DFT results

| Crystal | Space group | Functional | Calculated bandgap [eV] | expt. |
|---|---|---|---|---|
| Cu2Bi3Sb3O14 | R-3m | HSE06 | 1.76 | - |
| lead(II) sulfide | I4/mmm | HSE06 | 1.16 | PbS (phase not stated): band gap 0.41 eV (direct, bulk) |